Calculated properties

crystal  space group  functional  cell volume per atom [Å^3/atom]
ZrNi4Ag  F-43m, #216  PET-OMAD-S (machine-learned potential)  12.8